At the DFT (PBEsol) level, Ti3ZrBi2P2 (space group P-3m1, No. 164) (P3m1 order with 4% unlike pairs) shows an incompressibility of 115 GPa.

According to hybrid DFT (HSE06), ZrMn6GaSi5 (space group P-6m2) has a computed energy gap of 0.00 eV.

According to DFT (PBEsol), Mn2NiZnC (space group P4/mmm, No. 123) (spins 120° spiral) has a mean NN distance of 2.042 Å.

At the hybrid DFT (HSE06) level, CaAg2S2 (space group P-3m1, No. 164) (at 5 GPa) shows an average electron effective mass of 0.22 m_e.

According to r2SCAN+D4, C8H7NSe2 (space group P2_1, No. 4) has a directional harmonic mean hole mass ⟨1/mh*⟩⁻¹ of 4.635 m_e.

At the AM05 level, YNi3Si2 (space group P6/mmm, No. 191) (on the lattice of YRh3Si2) shows a DOS near EF (about ±0.2 eV) of 0.748 states/eV per atom and a largest on-site spin moment of 0.000 μ_B.

According to DFT (PBEsol), Hg2Be3Se3Te2 (space group Cm, No. 8) (-2% uniaxial strain along [010]) has a directional harmonic mean hole mass ⟨1/mh*⟩⁻¹ of 0.324 m_e, an energy relative to the unstrained structure of 2.123 meV per atom and a uniaxial stress σ (positive in tension) of -1.471 GPa.

At the DFT (LDA) level, PuSi2 (space group P6/mmm, No. 191) (remark: not the ground state) shows a magnetic moment of 1.75 μB per atom.

According to DFT (PBEsol), HfTi2Pd4Sb4 (space group Ama2, No. 40) has a formation enthalpy of -0.64 eV per atom.

At the PBEsol+DMFT level, Mo4Au3O12 (space group Im-3, No. 204) shows a maximum long-time d-shell magnetic moment in the paramagnetic phase of 0.156 μ_B, a largest instantaneous d-shell magnetic moment of 1.648 μ_B and a quasiparticle mass enhancement of 1.180.

According to CHGNet 0.3.0 (machine-learned potential), LaNi (space group Cmcm) (+1% biaxial strain in the (001) plane) has an energy relative to the unstrained structure of 0.425 meV per atom and a direction-averaged in-plane stress σip (positive for tension) of 0.307 GPa.

According to DFT (LDA), NbAs2 (space group Pa-3, No. 205) (remark: doubtful: it includes the strain energy of another functional's geometry) has a ΔE (vs. C2/m phase) of 780.6 meV per atom.